Al1 N1 (P6_3mc, No. 186), ordered alloy formed by replacing 1 out of every 8 N atoms with P, wurtzite phase, neutral Al8N7P cell with P3m1 symmetry, under uniaxial tensile stress in the [0001] direction
functional: r2SCAN
d(Al–N) of the most stretched bond at tensile strain ε = 0%: 1.953 Å
d(Al–N) of the most stretched bond at tensile strain ε = 1%: 1.967 Å
d(Al–N) of the most stretched bond at tensile strain ε = 2.5%: 1.989 Å
d(Al–N) of the most stretched bond at tensile strain ε = 5%: 2.036 Å
d(Al–N) of the most stretched bond at tensile strain ε = 7.5%: 2.100 Å
d(Al–N) of the most stretched bond at tensile strain ε = 10%: 2.197 Å